DFT results

SiH₃* on Si-terminated Mo₃Si(110) precovered with 8.9 Si*/nm², surface cell area 1.35 nm² by rev-vdW-DF2 -> shortest bond from adsorbate Si to surface Si 2.34 Å, length of the Si–H bond in the adsorbed state 1.49 Å
atomic Si adsorbed on Ni-terminated δ-Ni2Si(100) (axes b < a < c) precovered with 15.3 Si per nm², surface cell area 1.05 nm² by rev-vdW-DF2 -> shortest bond from adsorbate Si to surface Si 2.39 Å
SiH₂I adsorbed on the Si-terminated C54-TiSi₂(111) surface precovered with 8.8 Si atoms/nm², surface cell area 1.36 nm² by rev-vdW-DF2 -> shortest bond from adsorbate Si to surface Si 2.33 Å, length of the Si–H bond in the adsorbed state 1.49 Å, length of the Si–I bond in the adsorbed state 2.47 Å
SiF₃ adsorbed on Si-terminated NbSi₂(101̄2) precovered with 5.2 Cl per nm², surface cell area 1.53 nm² by rev-vdW-DF2 -> shortest bond from adsorbate Si to surface Si 2.35 Å, length of the F–Si bond in the adsorbed state 1.60 Å